Simulation summary

At the DFT (r2SCAN) level, KYSn2O6 [P4/mmm] shows a formation energy from the elements of -2.3 eV atom⁻¹.